Relaxed structures from a DFT study of a Si vacancy near the interface of SiO2 on 4H-SiC(1-100)

They can include metastable forms and reference structures, such as a clean host or a free molecule. Learned potentials proposed many of the starting structures, and made any amorphous part.

A periodic cell (C80H4O69Si111, charge -1, net moment 1 μB), relaxed in r2SCAN:
264
Lattice="12.3112 0 0 0 10.0772 0 -0.1149 0.7693 25.09" pbc="T T T"
C 4.614 7.197 0.149
Si 7.631 5.169 0.191
Si 4.537 5.281 0.169
C 7.766 7.075 0.203
C 1.496 7.187 0.237
H 3.045 10.036 0.171
Si 10.751 5.148 0.343
Si 1.485 5.294 0.317
C 10.746 7.041 0.366
C 6.083 4.58 1.048
Si 6.101 2.696 1.141
Si 3.03 2.792 1.126
C 9.158 4.546 1.126
Si 3.062 7.766 1.134
Si 6.168 7.777 1.056
Si 9.193 2.702 1.229
Si 12.303 2.66 1.159
C 12.295 4.543 1.159
C 3.051 4.686 1.174
Si 9.22 7.763 1.198
Si 12.285 7.763 1.186
C 3.051 9.634 1.193
C 12.238 9.641 1.189
C 6.173 9.66 1.16
C 9.198 9.658 1.179
Si 1.505 0.2 2.04
Si 4.596 0.209 2.025
C 1.534 2.085 2.024
C 4.557 2.107 2.005
Si 7.671 0.195 2.092
Si 10.731 0.192 2.099
C 7.639 2.091 2.069
C 10.749 2.086 2.072
Si 6.114 5.221 2.876
Si 9.189 5.215 2.918
C 3.062 7.144 2.912
C 6.154 7.122 2.851
C 9.211 7.113 2.945
C 12.285 7.107 2.936
Si 12.293 5.209 2.965
Si 3.042 5.259 2.962
C 1.517 4.558 3.704
Si 1.515 2.726 3.828
Si 4.571 2.717 3.803
Si 7.657 2.711 3.832
Si 10.752 2.711 3.839
C 4.594 4.605 3.801
C 7.649 4.599 3.798
C 10.728 4.595 3.813
Si 1.515 7.729 3.832
Si 7.669 7.739 3.811
Si 10.756 7.735 3.838
Si 4.603 7.757 3.782
C 1.504 9.639 3.81
C 4.6 9.645 3.804
C 7.673 9.629 3.847
C 10.74 9.624 3.853
Si -0.023 0.185 4.725
Si 3.046 0.183 4.699
Si 6.127 0.191 4.709
Si 9.21 0.186 4.736
C 3.048 2.079 4.7
C 6.116 2.085 4.693
C 9.205 2.084 4.719
C 12.286 2.08 4.711
Si 4.596 5.238 5.572
Si 7.666 5.229 5.585
Si 10.758 5.231 5.593
C 4.606 7.127 5.569
C 7.67 7.121 5.588
C 10.742 7.119 5.607
C 1.512 7.257 5.603
Si -0.024 2.727 6.477
Si 3.039 2.697 6.469
Si 6.127 2.709 6.463
Si 9.216 2.713 6.495
C 6.135 4.596 6.466
C 9.198 4.6 6.48
Si -0.021 7.718 6.494
Si 3.052 7.721 6.476
Si 6.136 7.745 6.47
Si 9.213 7.744 6.487
C 3.056 9.632 6.484
C 6.136 9.632 6.482
C 9.213 9.632 6.506
C 12.274 9.631 6.503
C 3.238 4.527 6.599
C 12.142 4.554 6.571
C 4.599 2.069 7.336
C 1.498 2.078 7.36
C 7.667 2.082 7.358
C 10.748 2.083 7.404
Si 1.506 10.259 7.369
Si 4.593 10.256 7.357
Si 7.674 10.266 7.372
Si 10.752 10.268 7.397
Si 6.125 5.225 8.236
C 6.146 7.118 8.247
Si -0.039 5.232 8.268
Si 3.051 5.231 8.294
Si 9.216 5.228 8.261
C -0.038 7.122 8.296
C 3.064 7.12 8.278
C 9.213 7.123 8.27
Si 1.489 2.703 9.123
Si 4.596 2.708 9.082
Si 7.667 2.71 9.125
C 7.659 4.598 9.106
Si 4.622 7.731 9.144
C 4.6 9.615 9.13
C 7.682 9.634 9.15
Si 10.753 2.721 9.184
C 1.491 4.591 9.159
C 4.618 4.597 9.19
C 10.727 4.611 9.23
Si 1.513 7.745 9.151
Si 7.678 7.749 9.151
Si 10.735 7.748 9.184
C 1.503 9.632 9.159
C 10.756 9.638 9.182
C 3.055 2.05 9.918
C 6.113 2.071 9.968
C 9.197 2.082 10.031
Si 3.061 10.229 10.007
Si 6.131 10.265 9.998
Si 9.219 10.276 10.049
C -0.013 2.101 10.113
Si -0.022 10.274 10.082
Si 1.484 5.237 10.919
Si 7.651 5.236 10.851
C 1.52 7.129 10.938
C 4.666 7.115 10.939
C 7.682 7.135 10.943
Si 4.653 5.221 10.992
Si 10.717 5.259 11.025
C 10.713 7.153 11.002
Si 3.037 2.702 11.613
Si 6.071 2.678 11.718
Si 9.211 2.689 11.799
C 3.035 4.589 11.755
C 9.123 4.566 11.791
Si 3.11 7.698 11.779
Si -0.028 7.765 11.813
Si 6.175 7.802 11.835
C 3.075 9.57 11.799
C 6.14 9.676 11.771
C 9.221 9.695 11.845
Si -0.014 2.757 11.927
C 6.212 4.551 11.872
C -0.043 4.652 11.937
Si 9.178 7.818 11.878
C -0.019 9.628 11.887
C 4.517 2.091 12.598
C 7.605 2.117 12.642
C 1.613 2.051 12.653
C 10.737 2.089 12.722
Si 1.568 10.224 12.687
Si 4.592 10.277 12.655
Si 7.65 10.329 12.679
Si 10.762 10.294 12.791
O 8.7 4.941 13.168
O 3.279 6.928 13.24
O 12.244 7.109 13.322
Si 7.156 4.445 13.53
Si 2.988 5.336 13.457
O 6.382 7.494 13.469
O 8.976 7.563 13.516
Si 0.083 5.509 13.616
H 10.669 2.48 13.747
O 7.309 2.833 13.9
O 2.122 2.52 13.958
Si 3.766 2.775 14.127
H 4.625 9.823 14.062
O 1.562 5.249 14.208
O 1.717 9.722 14.225
O 7.611 9.72 14.198
O 4.002 4.403 14.338
Si 7.656 8.09 14.338
O 10.82 9.831 14.371
O 11.38 5.096 14.807
O 6.647 5.121 14.876
O 4.2 2.079 15.496
O 2.791 7.746 15.744
Si 1.756 9.003 15.664
O 7.649 7.81 15.936
Si 11.184 9.412 15.895
O 0.233 8.521 15.97
Si 11.329 4.689 16.368
Si 6.106 5.165 16.39
O 11.015 3.101 16.459
O 5.074 6.416 16.464
O 9.955 8.674 16.61
O 11.512 0.618 16.807
Si 3.984 7.533 16.833
O 2.275 10.103 16.753
Si 4.191 2.844 16.921
O 5.481 3.789 16.973
O 2.949 3.867 17.091
O 0.442 4.937 17.142
O 10.118 5.459 17.093
O 4.62 9.033 17.1
Si 8.503 8.352 17.242
O 7.413 5.274 17.288
Si 11.694 2.039 17.474
O 0.934 2.429 17.716
Si 3.58 10.156 17.725
Si 1.528 3.935 17.838
O 4.163 1.579 17.943
Si 8.796 5.538 18.024
O 7.773 9.642 17.96
O 3.245 7.108 18.218
O 8.674 7.149 18.354
O 11.03 2.154 18.935
O 8.9 4.367 19.161
O 3.176 9.598 19.195
O 1.809 4.342 19.374
Si 8.021 10.206 19.498
Si 3.331 8.018 19.561
O 9.597 9.797 19.61
O 7.892 1.79 19.782
O 4.819 7.782 20.134
Si 8.562 3.251 20.325
O 11.695 8.161 20.344
Si 11.283 2.166 20.538
O 2.086 7.603 20.475
O 7.016 9.317 20.467
Si 10.674 9.378 20.741
Si 1.21 4.346 20.878
O 11.543 0.644 21.039
O 0.204 3.086 21.015
O 9.906 2.791 21.109
O 0.385 5.74 21.061
Si 0.609 7.348 21.078
Si 6.108 8.069 21.065
O 6.926 6.673 21.229
O 7.78 4.183 21.436
O 2.444 4.153 21.939
O 9.67 8.987 21.935
Si 7.8 5.654 22.161
O 9.238 6.441 22.325
O 5.483 8.346 22.52
O 0.616 7.91 22.576
Si 9.373 7.9 23.064
O 2.936 8.971 23.109
Si 2.752 4.517 23.493
Si 4.474 8.933 23.618
O 4.108 5.425 23.739
O 7.319 5.477 23.709
Si 1.408 8.798 23.654
O 0.768 10.312 23.681
O 4.972 10.498 23.733
O 7.65 0.903 23.857
O 10.495 0.876 23.885
O 1.468 5.435 23.896
O 7.993 8.241 23.893
H 10.667 5.511 24.018
O 10.649 8.136 24.037
Si 11.984 1.044 24.569
Si 6.175 1.121 24.559
Si 9.073 1.211 24.605
O 2.865 3.268 24.561
O 5.964 2.731 24.747
O -0.094 2.663 24.762
O 9.08 2.833 24.814

A periodic cell (C80H4O69Si111, net moment 2 μB), relaxed in r2SCAN:
264
Lattice="12.3112 0 0 0 10.0772 0 -0.1149 0.7693 25.09" pbc="T T T"
C 4.62 7.194 0.143
Si 7.636 5.17 0.181
Si 4.547 5.28 0.154
C 7.771 7.075 0.199
C 1.501 7.185 0.232
H 3.05 10.032 0.166
Si 10.756 5.147 0.339
Si 1.493 5.294 0.304
C 10.75 7.038 0.364
C 6.089 4.58 1.045
Si 6.174 7.777 1.047
Si 6.107 2.696 1.134
Si 3.039 2.786 1.113
C 9.163 4.545 1.124
Si 3.07 7.763 1.118
Si -0.006 2.653 1.153
Si 9.196 2.701 1.224
C -0.005 4.541 1.16
C 3.058 4.681 1.163
Si 9.224 7.763 1.193
Si 12.29 7.761 1.175
C 3.057 9.63 1.189
C 12.241 9.638 1.185
C 6.178 9.66 1.155
C 9.202 9.658 1.175
Si 1.509 0.192 2.027
Si 4.603 0.208 2.017
C 1.54 2.077 2.015
C 4.562 2.106 2.001
Si 7.674 0.194 2.086
Si 10.733 0.19 2.092
C 7.644 2.091 2.066
C 10.754 2.085 2.071
C 6.159 7.122 2.848
Si 6.124 5.223 2.866
Si 9.189 5.217 2.91
Si 12.28 5.213 2.947
Si 3.074 5.259 2.933
C 3.07 7.142 2.907
C 9.216 7.114 2.944
C 12.29 7.106 2.936
C 1.533 4.527 3.646
Si 1.522 2.689 3.812
Si 4.579 2.714 3.795
Si 7.66 2.711 3.827
Si 10.752 2.707 3.835
C 4.602 4.605 3.796
C 7.654 4.599 3.797
C 10.733 4.595 3.813
Si 1.525 7.74 3.804
Si 7.672 7.742 3.808
Si 10.756 7.739 3.834
Si 4.613 7.761 3.777
C 1.508 9.641 3.81
C 4.605 9.646 3.8
C 7.676 9.63 3.844
C 10.742 9.625 3.851
Si 3.055 0.181 4.696
Si 6.131 0.192 4.707
Si 9.21 0.186 4.734
Si 12.288 0.18 4.721
C -0.022 2.079 4.71
C 3.052 2.076 4.696
C 6.119 2.086 4.691
C 9.208 2.084 4.718
Si 4.594 5.247 5.559
Si 7.66 5.233 5.58
Si 10.736 5.237 5.585
C 4.609 7.133 5.566
C 7.672 7.123 5.586
C 10.746 7.12 5.606
C 1.524 7.316 5.609
Si -0.031 2.693 6.485
Si 3.029 2.695 6.462
Si 6.125 2.711 6.46
Si 9.21 2.709 6.495
C 6.125 4.598 6.465
C 9.196 4.598 6.486
Si 3.079 7.742 6.492
Si 9.208 7.745 6.491
Si 12.272 7.731 6.514
Si 6.14 7.75 6.473
C 3.058 9.642 6.484
C 6.136 9.637 6.481
C 9.213 9.632 6.505
C 12.278 9.634 6.503
C 3.199 4.546 6.572
C 12.095 4.524 6.609
C 4.592 2.083 7.332
C 1.497 2.077 7.363
C 7.663 2.085 7.357
C 10.742 2.079 7.407
Si 1.508 10.259 7.378
Si 4.596 10.265 7.36
Si 7.673 10.268 7.375
Si 10.746 10.263 7.404
Si 6.119 5.23 8.237
C 6.144 7.122 8.246
Si 3.038 5.241 8.296
Si 9.207 5.231 8.27
Si 12.258 5.233 8.307
C 3.063 7.126 8.279
C 9.211 7.125 8.271
C 12.272 7.121 8.3
Si 1.486 2.702 9.132
Si 4.591 2.712 9.085
Si 7.661 2.712 9.128
C 7.652 4.6 9.105
C 4.597 9.621 9.128
C 7.679 9.637 9.15
Si 10.748 2.717 9.195
C 1.487 4.593 9.162
C 4.607 4.6 9.178
C 10.715 4.609 9.238
Si 1.512 7.75 9.161
Si 4.624 7.737 9.15
Si 10.728 7.75 9.194
Si 7.675 7.752 9.156
C 1.501 9.634 9.161
C 10.754 9.638 9.185
C 3.051 2.053 9.92
C 6.107 2.075 9.966
C 9.192 2.083 10.033
Si 3.06 10.232 10.015
Si 6.128 10.268 10.002
C -0.017 2.102 10.115
Si -0.025 10.275 10.091
Si 9.214 10.277 10.055
Si 1.482 5.24 10.931
Si 7.645 5.239 10.855
C 1.517 7.131 10.94
C 4.664 7.118 10.938
C 7.679 7.137 10.943
Si 4.646 5.225 10.994
Si 10.712 5.262 11.039
C 10.71 7.154 11.005
Si 3.034 2.704 11.619
Si 6.065 2.68 11.721
Si 9.206 2.69 11.806
C 3.032 4.592 11.756
C 9.116 4.567 11.793
Si 3.109 7.702 11.784
Si -0.031 7.769 11.82
Si 6.173 7.805 11.839
C 3.073 9.573 11.8
C 6.137 9.679 11.77
C 9.218 9.697 11.847
Si -0.017 2.759 11.936
C 6.204 4.553 11.868
C -0.047 4.654 11.941
Si 9.173 7.821 11.884
C -0.021 9.631 11.889
C 4.513 2.093 12.598
C 7.6 2.118 12.642
C 1.61 2.053 12.657
C 10.732 2.091 12.726
Si 1.566 10.226 12.695
Si 4.59 10.28 12.661
Si 7.646 10.331 12.684
Si 10.759 10.295 12.799
O 8.69 4.944 13.165
O 3.28 6.93 13.239
O 12.241 7.11 13.323
Si 7.147 4.448 13.536
Si 2.988 5.338 13.463
O 6.379 7.495 13.468
O 8.971 7.563 13.517
Si 0.08 5.512 13.626
H 10.665 2.481 13.751
O 7.3 2.835 13.897
O 2.121 2.525 13.958
Si 3.765 2.776 14.134
H 4.624 9.822 14.065
O 1.561 5.251 14.209
O 1.718 9.72 14.227
O 7.606 9.719 14.199
O 4.004 4.404 14.335
Si 7.652 8.089 14.345
O 10.818 9.826 14.371
O 11.373 5.094 14.806
O 6.642 5.125 14.877
O 4.203 2.076 15.497
O 2.789 7.743 15.744
Si 1.755 9 15.67
O 7.644 7.808 15.938
Si 11.182 9.408 15.899
O 0.231 8.517 15.967
Si 11.325 4.686 16.371
Si 6.103 5.164 16.397
O 11.01 3.099 16.456
O 5.072 6.415 16.464
O 9.95 8.668 16.606
O 11.508 0.616 16.806
Si 3.983 7.531 16.836
O 2.272 10.1 16.757
Si 4.191 2.841 16.925
O 5.481 3.787 16.973
O 2.948 3.864 17.083
O 0.442 4.935 17.135
O 10.116 5.46 17.093
O 4.618 9.032 17.101
Si 8.5 8.35 17.245
O 7.413 5.272 17.289
Si 11.692 2.037 17.471
O 0.932 2.427 17.709
Si 3.579 10.153 17.73
Si 1.527 3.932 17.83
O 4.16 1.577 17.945
Si 8.796 5.537 18.027
O 7.771 9.642 17.958
O 3.244 7.105 18.22
O 8.671 7.148 18.357
O 11.03 2.151 18.934
O 8.901 4.368 19.164
O 3.178 9.595 19.2
O 1.808 4.34 19.366
Si 8.022 10.207 19.494
Si 3.333 8.014 19.562
O 9.597 9.794 19.608
O 7.894 1.788 19.781
O 4.82 7.776 20.139
Si 8.565 3.247 20.323
O 11.697 8.157 20.341
Si 11.285 2.162 20.535
O 2.09 7.599 20.481
O 7.019 9.317 20.467
Si 10.677 9.376 20.734
Si 1.209 4.341 20.867
O 0.207 3.08 21.015
O 11.545 10.718 21.039
O 9.909 2.786 21.11
O 0.387 5.735 21.061
Si 0.611 7.342 21.07
Si 6.115 8.068 21.058
O 6.937 6.674 21.228
O 7.784 4.177 21.44
O 2.446 4.147 21.93
O 9.676 8.983 21.934
Si 7.804 5.649 22.155
O 9.244 6.431 22.34
O 5.497 8.343 22.521
O 0.616 7.901 22.574
Si 9.378 7.898 23.059
O 2.941 8.965 23.106
Si 2.756 4.51 23.478
Si 1.411 8.794 23.64
Si 4.48 8.932 23.605
O 4.11 5.419 23.733
O 7.317 5.475 23.707
O 0.776 10.309 23.679
O 4.971 10.498 23.732
O 7.652 0.903 23.854
O 10.499 0.873 23.882
O 1.471 5.425 23.893
O 8.002 8.247 23.896
H 10.693 5.497 24.018
O 10.655 8.132 24.037
Si 6.177 1.121 24.55
Si 11.988 1.04 24.558
Si 9.076 1.209 24.596
O 2.87 3.263 24.554
O 5.967 2.731 24.743
O -0.09 2.659 24.76
O 9.087 2.831 24.811

A periodic cell (C80H4O69Si111, charge -2, net moment 2 μB), relaxed in r2SCAN:
264
Lattice="12.3112 0 0 0 10.0772 0 -0.1149 0.7693 25.09" pbc="T T T"
C 4.625 7.194 0.143
Si 7.647 5.165 0.201
Si 4.55 5.275 0.157
C 7.775 7.071 0.206
C 1.504 7.184 0.236
H 3.052 10.037 0.171
Si 10.762 5.144 0.346
Si 1.497 5.286 0.313
C 10.754 7.037 0.368
C 6.095 4.577 1.043
Si 6.11 2.694 1.143
Si 3.036 2.792 1.121
C 9.17 4.543 1.134
C 12.304 4.54 1.146
C 3.074 4.685 1.148
Si 3.071 7.761 1.135
Si 6.176 7.773 1.058
Si 0.005 2.66 1.159
Si 9.205 2.699 1.237
Si 9.23 7.759 1.204
Si 12.292 7.757 1.191
C 3.059 9.629 1.19
C 12.244 9.636 1.19
C 6.182 9.656 1.16
C 9.207 9.655 1.183
Si 1.514 0.204 2.04
Si 4.601 0.208 2.026
C 1.544 2.079 2.016
C 4.565 2.105 2
Si 7.678 0.193 2.097
Si 10.742 0.191 2.106
C 7.648 2.088 2.07
C 10.76 2.084 2.075
C 6.161 7.118 2.85
Si 6.121 5.216 2.877
Si 9.21 5.211 2.933
C 3.071 7.138 2.904
C 9.22 7.111 2.949
C 12.293 7.103 2.936
Si 0.031 5.192 2.982
Si 3.029 5.238 2.954
C 1.55 4.578 3.72
Si 4.574 2.719 3.802
Si 7.666 2.71 3.837
Si 10.769 2.716 3.847
Si 1.528 2.774 3.823
C 4.602 4.603 3.791
C 7.658 4.597 3.799
C 10.749 4.595 3.822
Si 1.525 7.728 3.819
Si 7.675 7.735 3.813
Si 10.768 7.728 3.844
Si 4.604 7.752 3.779
C 1.51 9.64 3.809
C 4.605 9.642 3.803
C 7.678 9.625 3.849
C 10.748 9.623 3.857
Si -0.014 0.199 4.728
Si 3.048 0.191 4.696
Si 6.13 0.19 4.709
Si 9.218 0.185 4.738
C -0.012 2.093 4.717
C 3.054 2.081 4.696
C 6.122 2.083 4.692
C 9.212 2.082 4.721
Si 4.574 5.231 5.566
Si 7.665 5.223 5.589
Si 10.79 5.213 5.626
C 4.606 7.126 5.567
C 7.67 7.117 5.588
C 10.744 7.114 5.612
C 1.518 7.302 5.604
Si 3.029 2.715 6.461
Si 6.122 2.71 6.461
Si 9.219 2.715 6.498
Si -0.027 2.774 6.487
C 6.125 4.596 6.461
C 9.19 4.6 6.48
Si -0.029 7.714 6.503
Si 3.062 7.73 6.479
Si 6.135 7.742 6.466
Si 9.215 7.738 6.486
C 3.057 9.637 6.484
C 6.135 9.63 6.482
C 9.212 9.627 6.507
C 12.275 9.63 6.505
C 3.207 4.541 6.579
C 12.165 4.572 6.59
C 4.594 2.071 7.333
C 1.496 2.08 7.362
C 7.664 2.08 7.358
C 10.745 2.074 7.408
Si 1.502 10.267 7.367
Si 4.592 10.262 7.353
Si 7.674 10.265 7.369
Si 10.75 10.271 7.397
Si 6.115 5.22 8.23
C 6.142 7.115 8.246
Si 3.031 5.225 8.273
Si 9.215 5.22 8.262
Si 12.254 5.213 8.251
C 3.059 7.119 8.278
C 9.209 7.119 8.273
C 12.267 7.117 8.303
Si 1.484 2.705 9.117
Si 4.589 2.709 9.075
Si 7.662 2.708 9.121
C 7.65 4.595 9.108
Si 1.505 7.74 9.146
Si 4.616 7.728 9.139
Si 7.675 7.745 9.147
C 4.596 9.612 9.129
Si 10.746 2.723 9.182
C 1.482 4.588 9.164
C 4.606 4.596 9.186
Si 10.733 7.743 9.183
C 1.499 9.629 9.16
C 7.678 9.631 9.15
C 10.752 9.633 9.186
C 10.713 4.609 9.256
C 3.05 2.047 9.919
C 6.106 2.069 9.967
C 9.189 2.079 10.035
Si 3.056 10.227 10.002
Si 6.126 10.263 9.993
Si 9.215 10.275 10.045
C -0.017 2.098 10.115
Si -0.026 10.273 10.078
Si 7.647 5.232 10.85
Si 1.477 5.233 10.912
C 1.515 7.125 10.94
C 4.661 7.112 10.939
C 7.677 7.133 10.945
Si 4.644 5.217 10.983
Si 10.706 5.254 11.031
C 10.707 7.149 11.008
Si 3.031 2.7 11.608
Si 6.065 2.675 11.712
Si 9.204 2.69 11.799
C 3.029 4.587 11.757
C 9.115 4.567 11.805
Si 3.104 7.694 11.776
Si -0.033 7.761 11.811
Si 6.169 7.799 11.831
C 3.071 9.567 11.8
C 6.135 9.673 11.77
C 9.216 9.692 11.847
Si -0.019 2.755 11.922
C 6.203 4.548 11.873
C -0.049 4.649 11.942
Si 9.175 7.815 11.876
C -0.023 9.625 11.889
C 4.512 2.089 12.597
C 7.597 2.115 12.643
C 1.607 2.049 12.652
C 10.731 2.087 12.723
Si 1.563 10.223 12.681
Si 4.587 10.275 12.651
Si 7.645 10.328 12.675
Si 10.758 10.292 12.786
O 8.685 4.937 13.183
O 3.274 6.926 13.242
O 12.243 7.108 13.325
Si 7.141 4.439 13.528
Si 2.983 5.332 13.453
O 6.377 7.493 13.47
O 8.972 7.561 13.519
Si 0.082 5.507 13.611
H 10.665 2.477 13.747
O 7.295 2.828 13.904
O 2.118 2.514 13.961
Si 3.761 2.773 14.121
H 4.621 9.823 14.06
O 1.559 5.247 14.213
O 1.712 9.726 14.226
O 7.606 9.72 14.199
O 3.994 4.401 14.342
Si 7.651 8.089 14.333
O 10.816 9.832 14.372
O 11.379 5.098 14.809
O 6.634 5.114 14.877
O 4.196 2.079 15.495
O 2.788 7.748 15.744
Si 1.752 9.005 15.659
O 7.646 7.81 15.934
Si 11.181 9.412 15.891
O 0.231 8.523 15.974
Si 11.325 4.689 16.365
Si 6.099 5.163 16.39
O 11.01 3.101 16.46
O 5.072 6.418 16.47
O 9.955 8.67 16.611
O 11.505 0.617 16.811
Si 3.981 7.535 16.832
O 2.27 10.101 16.755
Si 4.184 2.845 16.917
O 5.473 3.791 16.982
O 2.942 3.868 17.089
O 0.435 4.936 17.147
O 10.113 5.458 17.091
O 4.618 9.036 17.099
Si 8.501 8.35 17.238
O 7.408 5.27 17.288
Si 11.69 2.038 17.473
O 0.931 2.428 17.713
Si 3.576 10.157 17.724
Si 1.523 3.934 17.838
O 4.156 1.582 17.942
Si 8.792 5.536 18.022
O 7.777 9.642 17.96
O 3.242 7.112 18.217
O 8.669 7.147 18.351
O 11.031 2.157 18.936
O 8.899 4.363 19.157
O 3.178 9.6 19.196
O 1.808 4.34 19.373
Si 8.027 10.202 19.499
Si 3.334 8.019 19.561
O 9.602 9.795 19.61
O 7.897 1.787 19.782
O 4.826 7.781 20.124
Si 8.564 3.251 20.327
O 11.702 8.162 20.342
Si 11.287 2.167 20.539
O 2.091 7.603 20.474
O 7.021 9.312 20.464
Si 10.679 9.377 20.744
Si 1.217 4.348 20.881
O 11.548 0.645 21.034
O 0.207 3.089 21.013
O 9.909 2.792 21.108
O 0.39 5.742 21.056
Si 0.615 7.35 21.082
Si 6.11 8.066 21.066
O 6.923 6.668 21.228
O 7.782 4.184 21.433
O 2.455 4.153 21.931
O 9.675 8.987 21.935
Si 7.807 5.657 22.164
O 9.243 6.447 22.304
O 5.481 8.348 22.513
O 0.623 7.916 22.574
Si 9.38 7.898 23.067
O 2.942 8.974 23.107
Si 2.77 4.521 23.49
Si 4.479 8.934 23.623
O 4.133 5.424 23.714
O 7.34 5.476 23.71
Si 1.415 8.799 23.662
O 0.771 10.311 23.678
O 4.985 10.498 23.728
O 7.66 0.898 23.858
O 10.5 0.873 23.884
O 1.485 5.444 23.879
O 7.997 8.231 23.889
H 10.647 5.523 24.015
O 10.656 8.135 24.036
O 2.879 3.266 24.547
Si 11.989 1.041 24.575
Si 6.185 1.118 24.564
Si 9.082 1.208 24.613
O 5.977 2.728 24.745
O -0.092 2.659 24.757
O 9.087 2.83 24.818
